DFT results

Ru₄Ir₄Co, (100)-oriented film, around 8 Å in thickness, indices relative to the ordered structure's axes, outermost Ir exchanged for Pt by MS-B86bl (remark: doubtful) => electron work function 4.56 eV
Ba₄InO (space group I4₁/a), (001) facet, 18.0 Å thick film by r2SCAN+rVV10 => electron work function 2.13 eV
Ir₃Co₄Pt (space group P4mm), (110) facet, 9.3 Å thick film by HSE => electron work function 4.87 eV
ordered AlAs₀.₅Sb₀.₅ (space group P3m1), neutral Sb vacancy (V_{Sb}) (site 1 of 2), periodic cell with 32 atoms by r²SCAN => mean outward displacement of first-shell atoms from the defect site -0.192 Å, largest host-atom relaxation distance 0.277 Å
FeAl₆Si₂ (space group P6̄2m), Ga atom occupying a Si lattice site (Ga_{Si}), 1/6 substitution by GGA-PBEsol => substitution energy E_sub 0.10 eV
Y₃PtZn₂ (space group P3̄m1), (101̄0) facet, 8.5 Å thick film by HSE => electron work function 3.44 eV
Cs2NH5 (space group Cm), (010) surface, 4.4 Å film by TASK => ionisation energy 3.10 eV
Cr₃Si (space group Pm3̄n), As atom occupying a Cr lattice site (As_{Cr}), 1/24 substitution by vdW-DF-cx (remark: doubtful: it includes the strain energy of another functional's geometry) => substitution energy E_sub 2.35 eV
La5AgIn4 (space group P4/mmm), (110) surface, 10.4 Å film by r²SCAN => mean distance to the closest neighbouring atom 3.294 Å, z_max − z_min of the slab's atomic positions 8.408 Å, separation of the closest pair of atoms 3.116 Å
ordered AuBr₀.₅I₀.₅, two-dimensional (2D) nanosheet by HISS (remark: doubtful) => ionisation energy 5.75 eV
MgGeAsP (space group I2₁2₁2₁) by HSE => density 3.627 g/cc, mean distance to the closest neighbouring atom 2.414 Å, unit cell dimension a 5.806 Å, b-axis length 5.889 Å, c lattice constant 10.87 Å, average distance from P to its 4 nearest neighbors 2.446 Å
chalcopyrite CuBSe2 (space group I-42d), (110) surface, 7.4 Å film by PET-MAD-S 1.6 (machine-learned potential) => γ_surf 0.30 J/m^2
CdZn₅Te₆ (space group P3m1), neutral Te vacancy (V_{Te}) (site 5 of 6), 36-atom supercell, referenced to the pure elements by GGA-PBEsol => E_form 3.05 eV
MgCd₃Te₂Se₂ (space group Cmm2) by MACE-MPA-0+D3(BJ) (machine-learned potential) => atomic volume 31.2 Å3/atom
Cu3Au-type PtCu₃, (111) facet, 8.5 Å thick film by AM05 => electron work function 4.94 eV
Mg₂NiS₄ (space group Imma) by r²SCAN => density of states within about 0.4 eV of the Fermi energy 0.452 states/eV per atom
CaSe₂O₅ (space group C2/c) by MACE-MPA-0 (machine-learned potential) => formation energy per atom -1.64 eV/atom
Ti₇CN₆ (space group C2/m), neutral Ti vacancy (V_{Ti}) (site 1 of 4), periodic cell with 42 atoms by GGA-PBEsol => density of states within about 0.4 eV of the Fermi energy 0.342 states/eV per atom
monoclinic ZrMo₂O₈ (space group C2/c) by DFT-LDA (remark: doubtful: it includes the strain energy of another functional's geometry) => formation energy per atom -2.72 eV/atom
GeSbTe₃ (space group R3̄), two-dimensional (2D) nanosheet, 1-layer-thick film by optB86b-vdW => electron affinity 4.34 eV
CdSn₃Te₄ (space group P4/mmm), Cu atom occupying a Sn lattice site (Cu_{Sn}) (site 1 of 2), 1/12 substitution by GGA-PBEsol => substitution energy E_sub 1.05 eV
YbRu₂Si₂ (space group I4/mmm), neutral Yb vacancy (V_{Yb}), periodic cell with 25 atoms by BEEF-vdW => density of states within about 0.4 eV of the Fermi energy 0.491 states/eV per atom
LiTl₂FeF₆ (space group Fm3̄m), neutral Fe vacancy (V_{Fe}), 40-atom supercell, referenced to the pure elements by GGA-PBEsol => E_form 5.21 eV
TeOS (space group P2₁/m) by r2SCAN+D3(BJ) => atomic volume 18.7 Å3/atom
Ta3Nb8 (space group C2/m) by HSE (remark: doubtful: it includes the strain energy of another functional's geometry) => formation energy per atom 0.00 eV/atom
Mg₄ScRh₅ (space group P4/mmm), (110) facet, 4.4 Å thick film by GGA-PBEsol => electron work function 3.81 eV
TiNbAl (space group P63/mmc), (10-10) surface, 7.9 Å film by r²SCAN => mean distance to the closest neighbouring atom 2.631 Å, z_max − z_min of the slab's atomic positions 6.652 Å, separation of the closest pair of atoms 2.617 Å
Sc₃In₃AlN₇ (space group R3m), Hf atom occupying a Sc lattice site (Hf_{Sc}) (site 1 of 3), 1/9 substitution by r²SCAN => unit cell dimension a 3.195 Å, c lattice constant 54.61 Å, average distance from the dopant site to its 6 nearest neighbors 2.222 Å, volume change per atom 0.147 %
ZrTi₂N₃ (space group P3̄m1), neutral H in an interstitial position (Hᵢ), 48-atom supercell, referenced to the pure elements by GGA-PBEsol => E_form 1.72 eV
La₃Ni₃Ge₂ (space group Cmcm), (010) facet, 10.3 Å thick film by HISS => density of states within about 0.2 eV of the Fermi energy 0.503 states/eV per atom
K2NaGaAs2, (010) film, about 7 Å thick by HISS => theoretical energy gap 1.44 eV
LuAuAl (space group P31m), Ga atom occupying an Al lattice site (Ga_{Al}), 1/9 substitution by PET-OMat-S (machine-learned potential) => substitution energy E_sub 0.09 eV